First-principles data

the gas-phase ligand-exchange reaction WCl₅ + SiH₂I₂ → WCl₄I + SiH₂ClI was studied in ωB97X-D3(BJ), where its first reactant's reacting W–Cl bond length equals 2.30 Å, its Mayer bond order of the first reactant's reacting tungsten–chlorine bond equals 1.10, its Hirshfeld stockholder charge of the first reactant's tungsten atom equals 0.51 e, its d(Si–I) of the reacting bond in the second reactant equals 2.41 Å, its MBO of the reacting Si–I bond in reactant 2 equals 1.18 and its Hirshfeld charge of the silicon atom in the second reactant equals 0.24 e. A Si atom (bonded to 4 C at 1.80 to 1.87 Å; bonded to the added C; 3.5 Å into the 4H-SiC from the interface at the C face (000-1) of 4H-SiC) at interstitial C (charge +1; spin moment 1 μB; 5.3 Å into the 4H-SiC from the interface at the C face (000-1) of 4H-SiC) in a stack of SiO2 on the polar faces of 4H-SiC was studied in HSE06 ΔSCF (remark: atoms' shifts narrowly missed their lab check; one small model of the interface; the mean of any spin-split line; the frozen core made Si's shifts 12% too large in test molecules), where its Si 2p chemical shift relative to the same atom in the absence of the defect equals 0.39 eV. Within DD-PBE0 on HSE06 geometries, a vacancy of Al next to a vacancy of N in wurtzite AlN (space group P63mc) (charge +1, spin 1/2, about C1 symmetry, nucleus: Al with 4 N at 1.87 to 1.89 Å, 1.88 Å from the atom with the most spin) is found to have a ²⁷Al C_Q of 3.53 MHz and a ∫(ρ↑ − ρ↓) dV over the atom's Voronoi cell of 0.005 electrons. Within r2SCAN+rVV10, the etch step (*N)SnF3 + HCl(g) → *NH + SnClF3(g) (HCl breaking the last Sn-N back bond; once the site has reacted with 2 HF; Sn in place of the reacting Si atom; the site also has a dative bond to *NH; the site also has a dative bond to *NH2) on β-Si₃N₄(0001) with a mixed termination of 6.0 NH₂ nm⁻² and 6.0 NH nm⁻² (cell area 1.50 nm²) (remark: this method missed its lab check on barriers; a higher saddle may lie on the way; the saddle covers only a later part of the step; the saddle covers only part of the step) is found to have a reverse barrier from the adsorbed products of 1.43 eV. Within transition-state theory on HSE06-D3(BJ)//r2SCAN+rVV10 with a ωB97M-V cluster correction, the reaction Si2H6(g) → SiH3* + SiH3* (dissociative adsorption) at the two atoms of the upper terrace's last dimer (bare Si and bare Si) on Si(001)-(2×1) with SB steps having rebonded edges and H passivation away from the reaction site (4.73 nm² supercell) (remark: r2SCAN+rVV10 missed its lab check on barriers) is found to have a log10 k (s⁻¹) for barrier crossing from the adsorbed state, 800 °C of 9.4 and a log10 k (s⁻¹) for barrier crossing from the adsorbed state, 1000 °C of 9.8. the gas-phase dissociative electron attachment e⁻ + SiEt(OMe) → SiEt + OCH3⁻ was studied in PBE0-D3(BJ)//ωB97X-D3(BJ) (remark: not checked against measurements), where its thermochemical threshold at 0 K equals 3.07 eV. Within r2SCAN, phosphorus at the silicon position complexed with a hafnium-site vacancy (P(Si)–V(Hf)) in HfSiO₄ (space group I4₁/amd) (charge -1, C1 symmetry, atom: the defect's O, with 1 O and 1 Si as neighbours) (remark: further local modes may be missing) is found to have an O-O-Si angle of 115 °. Within rev-vdW-DF2, the reaction MoO(CH2CHCH2)* → Mo(CH2CHCH2)* + O* on Mo(110) (remark: this method puts whole depositions too far uphill) is found to have a ΔE of reaction with adsorbates at infinite separation of 0.08 eV. Within RPBE on rescaled PBEsol geometries, a (3 0 1)-oriented surface of Cu (space group Fm-3m) (unreconstructed (100) vicinal) (remark: not checked against measurements) is found to have an electron work function of 4.19 eV. In experiments on Cu (fcc, Fm-3m), the work function is 4.65 eV (polycrystal, photoelectric). A Ga atom (neighbours O at 1.83, 1.85, 1.86 and 1.97 Å; nearest metal Zn at 3.18 Å) in amorphous 1:1:2 indium-gallium-zinc oxide (defect-free, melt-quenched sample 5) was studied in r2SCAN ΔSCF (remark: not checked against measurements; a learned potential made the glass), where its Ga 2p XPS binding energy shift vs. the mean over Ga atoms in the defect-free film equals -0.06 eV. Within rev-vdW-DF2//r2SCAN+rVV10, the etch step SF6(g) → 3 F (each on 1 Ru) + SF3 (near the surface, with no covalent bond to it), where the SF3 is held as a cation (SF6 breaking its S-F bond) on clean Ru(0001) slab (1.01 nm² supercell) (remark: not checked against measurements) is found to have an activation energy E_a, referenced to the adsorbed state of 0.08 eV, an energy of the transition state relative to the isolated reactants of -0.10 eV, a reverse activation barrier, E_a,rev of 2.70 eV and an E_a,overall (largest rise from any state to a later one) of 0.08 eV. A surface Al atom (bonded to 3 O, and to O of the adsorbate; 0.3 Å above the adsorbate-free surface's top heavy atom; one of 2 alike) beside intact adsorbed CoCp(CO)2 on clean α-Al₂O₃(0001) slab (coverage = 0.73/nm2) was studied in HSE06 ΔSCF on r2SCAN+rVV10 geometries (remark: its lab check passed, but had no case like this), where its Al 2p3/2 binding energy shift relative to the substrate peak equals 0.13 eV. O-vacancy defect in amorphous InGaZnO₄ (site-averaged (3 sites), O site coordinated by 2 In + 1 Zn) was studied in HSE06 (remark: a learned potential made the glass; not checked against measurements; the RPA puts such levels lower in energy; some of its traps are shallow in r2SCAN, and may ionise in a larger cell), where its transition level (0/2+) below E_c equals 0.20 eV, its energy of the conduction band minimum relative to the (+2/0) transition level, after any downhill hop at each charge equals 0.20 eV and its trap depth of ε(+2/0) below the CBM, no hop between the two charge states equals 0.20 eV. an adlayer of OH on Si-terminated CoSi2(111) (1.12 nm² cell) was studied in optB88-vdW//rev-vdW-DF2 (remark: not checked against measurements), where its integral formation energy per adsorbate at 0.9 nm⁻², H₂O(g)/H₂(g) references equals -0.76 eV. Within r2SCAN, Sc2Os5B4 (space group Pbam) (r2SCAN structure, axes c < a < b) is found to have an a-axis ρ₀λ figure of merit in the constant-mean-free-path approximation of 97.7 ×10⁻¹⁶ Ω m², a ρ₀λ product along b (constant mean free path approximation) of 38.0 ×10⁻¹⁶ Ω m², a ρλ along the c axis at constant λ of 52.0 ×10⁻¹⁶ Ω m² and a resistivity-mean free path product ρλ in the constant-λ approximation (from the orientationally averaged conductivity) of 53.8 ×10⁻¹⁶ Ω m². EtOH adsorbed on diamond(100)-(2×1), with one H on each dimer atom (coverage 0.99 per nm², intact) was studied in r2SCAN+rVV10, where its surface distortion energy equals 0.00 eV, its distortion energy of the adsorbate, E_dist,ads equals 0.00 eV, its interaction energy between the deformed adsorbate and the deformed surface equals -0.28 eV and its dispersion component of the adsorption energy from the nonlocal correlation functional equals -0.19 eV.